Simulation summary

YZrF₆ (Fm3̄m, #225), +1.5% uniaxial strain along [110], other dimensions held; HSE06; electronic DOS in a window of about ±0.2 eV centered on the Fermi energy: 0.553 states/eV per atom; strain energy E_s: -7.889 meV/atom; longitudinal stress in uniaxial tension (+) or compression (−): 1.088 GPa